Computed values

[TASK] indium gallium phosphide InGa6P7 [P1, No. 1], neutral Ga-site vacancy (site 2 of 3), 28 atoms per supercell (remark: doubtful: the moment doesn't fit the electron count, so bands are partly filled on this k-mesh): total magnetic moment per cell = 1.667 μ_B, maximum spin magnetic moment on a single atom = 0.338 μ_B